First-principles data

RPBE gives sulfur atom replacing aluminum at the Σ3 [1-10](112) symmetric tilt grain boundary in IrAl of CsCl type (one solute atom per 0.88 nm²) (remark: not checked against measurements) an E<sub>seg</sub> at the most stable segregation site, relative to a substitutional site in bulk IrAl (negative if bound) of -1.14 eV.
LAK on r2SCAN geometries gives an O atom (bonded to 3 Ga; 2.80 Å from the defect) at an O vacancy holding one H (charge -1; as H on metal; the missing O was bonded to 1 In and 2 Ga; nearest metals Ga at 1.4 Å, Ga at 1.6 Å, In at 2.4 Å, Ga at 2.9 Å and Ga at 3.4 Å) in amorphous In-Ga oxide (In:Ga = 1:5) (remark: such values missed their lab check; a learned potential made the glass; metals trap two of the electrons, and in HSE06 such forms are almost never as stable as charge +1) a ¹⁷O quadrupole coupling constant (C_Q) of 5.24 MHz.
PBE0-D3(BJ)/SMD//B3LYP-D4 gives the aqueous cleavage of the Ge-O bond of Ge(SiH3)3-OH (a cluster model of SiGe) by H2O2 (keeping its O-O bond) (3 further explicit waters, etchant at 1 mol/L, direct path with no adduct) (remark: this method missed its lab check) a ΔG of the reactant complex vs. separated reactants (25 °C) of 16.0 kJ/mol, a free-energy barrier from the separated reactants for forming one Ge–O bond and cleaving another Ge–O bond with 4 hydrogen transfers at 25 °C of 97.9 kJ/mol and a Gibbs free energy of the product complex relative to the separated reactants at 25 °C of 15.6 kJ/mol.
r2SCAN ΔSCF on r2SCAN+rVV10 geometries gives a surface O atom (bonded to H and 2 Zn; accepting an H bond from O; 0.2 Å above the adsorbate-free surface's top heavy atom; one of 2 alike) beside reacted GaEt3 (split into C4H10Ga (on O) and C2H5 (on Zn)) on hydroxylated w-ZnO(0001) with a bridging OH coverage of 5.6 nm⁻² (coverage 0.92 per nm²) (remark: its lab check passed, but had no case like this; the slab has an unscreened polarization field; the slab's own field lowers the top's lines by roughly 0.2 eV against the substrate's; other products may be lower) a BE(O 1s) relative to E<sub>vac</sub> of the surface prior to adsorption (single-line experimental calibration) of 534.48 eV, an O 1s CLS relative to the substrate component of 1.21 eV and an initial-state component of the O 1s binding energy shift with respect to the substrate line of 0.20 eV.
r2SCAN+rVV10 gives a single Au adatom on clean InP(110) (remark: this method missed its lab check on metal adatoms) an adsorption energy relative to the free atom (negative = bound) of -2.616 eV.
LAK on r2SCAN geometries gives an O atom (bonded to 4 Zn; 2.72 Å from the defect) at interstitial H (charge -1; as a hydroxyl; nearest metals Zn at 2.4 Å, In at 2.4 Å, Zn at 2.4 Å, In at 2.5 Å and Zn at 2.9 Å) in amorphous phase of In-Ga-Zn-O with 5:1:6 cation stoichiometry (remark: such values missed their lab check; a learned potential made the glass; the structure isn't a minimum in HSE06; it may ionize in a larger cell; metals trap two of the electrons, and in HSE06 such forms are almost never as stable as charge +1) a ¹⁷O quadrupole coupling constant (C_Q) of 2.16 MHz.
r2SCAN on r2SCAN+rVV10 geometries predicts that an O atom (bonded to 2 O) of intact adsorbed O3 on clean Ge(100)-p(2×2) with buckled dimers (coverage 0.78 per nm²) (remark: at best metastable, as a reacted form is lower) has an atoms-in-molecules (AIM) charge on O in the ground state of -0.08 e.
DD-PBE0 on HSE06 geometries predicts that the complex formed by W incorporated on the Hf sublattice and C incorporated on the O sublattice in HfZrO<sub>4</sub> (Pc) (polar orthorhombic phase, Hf and Zr in alternate (001) planes, charge +1, spin 1/2, on the O site with 2 Hf and 1 Zr at a mean 2.11 Å, about C1 symmetry, nucleus: O with 2 Hf at 2.03 to 2.17 Å and 1 Zr at 2.15 Å, 2.7 Å from the atom with the most spin) (remark: this charge is never the stable one) has a ¹⁷O A<sub>iso</sub> of -9.20 MHz, an anisotropic part b of the ¹⁷O hyperfine interaction (A∥ = a<sub>iso</sub> + 2b) of -3.98 MHz, a ¹⁷O quadrupolar coupling constant C<sub>Q</sub> of 1.76 MHz and a Voronoi spin population of the atom of 0.024 electrons.
HISS predicts that an O vacancy near the interface of SiO2 on the polar faces of 4H-SiC (model 3) (3.2 Å into the amorphous SiO2 from interface 1, the Si face, (0001), of 4H-SiC against SiO2, at a site bonded to 2 Si, Fermi level at the VBM of 4H-SiC, against O2 molecules) (remark: one site in one model; not checked against measurements) has a formation energy, charge state +2 of 5.47 eV, a formation energy, charge state +1 of 6.54 eV, a formation energy, charge state 0 of 6.15 eV, a formation energy, charge state -1 of 12.24 eV and a formation energy, charge state -2 of 16.37 eV.
r2SCAN+rVV10 predicts that the reaction O-SnBr3* + H2O → O-SnBr2(OH)* + HBr (co-reactant's ligand exchange; following O-H* + SnBr4 → O-SnBr3* + HBr; the grafted Sn is bonded to one O of the surface) on α-cristobalite SiO<sub>2</sub>(101) at a hydroxyl coverage of 4.9 nm⁻² (one OH per silanol Si) (1.63 nm² cell) has a calculated E<sub>gap</sub> (thin slab, incl. surface states, before reaction) of 4.04 eV, a calculated E<sub>gap</sub> (thin slab, incl. surface states, TS) of 2.65 eV and a calculated thin-slab band gap including surface states after the reaction and removal of any gaseous product of 4.25 eV.
r²SCAN predicts that an In atom (bonded to 5 O and 1 H; to 6 O without the defect; 2.10 Å from the defect) at an O vacancy holding one H (charge -1; as H on metal; the missing O was bonded to 2 In and 2 Zn; nearest metals Zn at 1.8 Å, Zn at 1.9 Å, In at 2.1 Å, In at 2.6 Å and Zn at 3.7 Å) in amorphous In-Ga-Zn oxide (In:Ga:Zn = 3:1:1) (remark: such values missed their lab check, which had only other elements; a learned potential made the glass; it may ionize in a larger cell; metals trap two of the electrons, and in HSE06 such forms are almost never as stable as charge +1) has a nuclear quadrupole interaction constant C_Q(¹¹⁵In) of -180 MHz and a η (EFG) of 0.65.
HSE06 gives the complex formed by Li in an interstitial position and N incorporated on the O sublattice in baddeleyite-type HfO<sub>2</sub> (charge +1, spin 1/2, on the O site with 3 Hf at a mean 2.08 Å, about C1 symmetry, nucleus: O with 3 Hf at 2.03 to 2.16 Å, 2.86 Å from the atom with the most spin) (remark: this charge is never the stable one) a ¹⁷O A<sub>iso</sub> of -7.99 MHz, an anisotropic part b of the ¹⁷O hyperfine interaction (A∥ = a<sub>iso</sub> + 2b) of -3.88 MHz, a ¹⁷O quadrupolar coupling constant C<sub>Q</sub> of 0.88 MHz, a quadrupole asymmetry parameter of 0.82, a Voronoi spin population of the atom of 0.022 electrons and a spin-up minus spin-down s occupation in the atom's PAW sphere of 0.001 electrons.
ωB97M-V/SMD//B3LYP-D4 with no outer waters predicts that [Sc(H<sub>3</sub>SiO<sub>4</sub>)<sub>2</sub>(H<sub>2</sub>O)<sub>4</sub>]⁺(aq) (octahedral, singlet, ligand bound by 2 O, protonated at O ×6; ligand, in any protonation state: silicate) has a lowest scandium–ligand O Wiberg bond order of 0.69, a highest Wiberg bond order from Sc to the ligand's O of 0.70, a smallest WBI between Sc and a coordinated water molecule of 0.29 and a max Wiberg BO for Sc–aqua bonds of 0.34.
LAK on r2SCAN geometries gives a Ga atom (bonded to 4 O; 3.65 Å from the defect) at an O vacancy holding one H (charge +1; as H on metal; the missing O was bonded to 2 Ga and 2 Zn; nearest metals Zn at 1.9 Å, Ga at 1.9 Å, Zn at 2.4 Å, Ga at 2.4 Å and Zn at 3.4 Å) in a-GaZnO (Ga:Zn = 2:1) (remark: such values missed their lab check; a learned potential made the glass; the sign means little, as η is near 1) a C_Q (e²qQ/h) of ⁷¹Ga of -8.8 MHz.
r²SCAN predicts that hydrogen-doped TiO<sub>2</sub> in the anatase (I41/amd) structure (H on 1.56% of O sites, 9.1×10²⁰ H atoms per cm³) (periodic array of neutral dopants, at the undoped r2SCAN lattice) (remark: not checked against measurements) has a ⟨Δa/a⟩ expected on full cell relaxation of -0.011 %, an eigenstrain along the c axis of -0.290 %, a lattice strain perpendicular to the c axis upon cell relaxation of 0.128 %, a solute lattice expansion coefficient (linear strain per solute number density) of -0.12 Å³ and a calculated ΔE<sub>g</sub> from dopant-induced strain only of -0.016 eV.
binary-encounter-Bethe (BEB) theory on G0W0 levels//ωB97X-D3(BJ) predicts that gaseous IrOF3 (name: trifluorooxoiridium) (remark: not checked against measurements) has a maximum total electron-impact ionization cross section of 9.84 Å² and a position of the maximum in the electron ionisation cross-section of 106 eV.
ωB97M-V//ωB97X-D3(BJ) gives the gas-phase abstraction Pt(MeCp)(CH3)3 + CF3 → Pt(cyclo[C(CH2)CHCHCHCH])(CH3)3 + CHF3 (remark: this method missed its lab check on activation energies) an enthalpic barrier at 298 K from infinitely separated reactants along the doublet reaction path of 26.8 kJ/mol.
LC-ωPBE-D3(BJ)/SMD//B3LYP-D4 gives the aqueous cleavage of the B-N bond of B(NH<sub>2</sub>)<sub>2</sub>-NHB(NH<sub>2</sub>)<sub>2</sub> (a cluster model of boron nitride) by water, assisted by H<sub>3</sub>PO<sub>4</sub> (3 further explicit waters, etchant at 1 mol/L, associative path) (remark: this method missed its lab check; the change with temperature is unreliable; probably overstates the barrier, as another protonated group would leave first) a log10 of the Eyring rate constant per bond (s⁻¹) at 80 °C and 1 M etchant of 3.5 and a log10 of the Eyring rate constant per bond (s⁻¹) at 160 °C and 1 M etchant of 5.2.
ωB97X-V predicts that the gas-phase silylation transition structure for Mo(N(CH<sub>3</sub>)<sub>2</sub>)4 + Si<sub>2</sub>H<sub>6</sub> → Mo(N(CH<sub>3</sub>)<sub>2</sub>)3(SiH<sub>3</sub>) + SiH<sub>3</sub>N(CH<sub>3</sub>)<sub>2</sub> (triplet path) has a r(Si–N) for the bond being formed of 1.93 Å and a Mayer bond order of the forming Si-N bond of 0.63.
B2GP-PLYP-D3(BJ)//ωB97X-D3(BJ) predicts that gaseous W(CO)4 (name: tetracarbonyltungsten) (remark: this method's mean absolute error is over its lab check's limit) has an electron affinity E(optimized neutral) − E(optimized anion) of 1.98 eV.
optB86b-vdW on r2SCAN geometries gives interstitial Sb in Ta4N3 (I4/mmm) (vacancy-ordered rock-salt structure) (remark: not checked against measurements) a heat of solution of Sb from bulk antimony of 7.66 eV.
DD-r2SCAN gives Zn incorporated on the Hf sublattice in hafnon (HfSiO<sub>4</sub>) (net spin 0 μB at charge 0 and 1 μB at charge -1, in a metastable form at charge -1) (remark: a lower electronic state was found; one charge is never the lowest (negative U); one vibration describes it poorly; such values missed their lab check) a Huang–Rhys factor on the q = 0 potential energy surface, starting from the q = -1 structure of 32, an effective phonon energy at charge 0, 0/-1 configuration coordinate of 86 meV, a Huang–Rhys factor on the q = -1 potential energy surface, starting from the q = 0 structure of 160, an effective phonon energy at charge -1, 0/-1 configuration coordinate of 31 meV and a free-to-bound emission linewidth at 0 K (electron capture in charge state 0) of 1.15 eV.
r²SCAN predicts that Si incorporated on the Nb sublattice in NbC (Fm-3m) (rich limits set by the pure elements or spontaneous vacancies, ignoring other compounds) (remark: not checked against measurements) has a dissolution energy of Si from bulk Si (Nb-rich) of 2.27 eV and a dissolution energy of Si from bulk Si (C-rich) of 2.20 eV.
HSE06-D3(BJ)//r2SCAN+rVV10 predicts that the reaction N-H* + WF6 → N-WF5* + HF (first ligand exchange) on GaN(10-10), with one NH2 on each top Ga and one H on each top N (0.99 nm² cell) has a calculated E<sub>gap</sub> (thin slab, incl. surface states, before reaction) of 3.57 eV, a highest occupied orbital energy E<sub>HOMO</sub> of the unreacted slab (vacuum level at zero) of -5.72 eV and an E<sub>LUMO</sub> of the slab vs. vacuum (before the step) of -2.15 eV.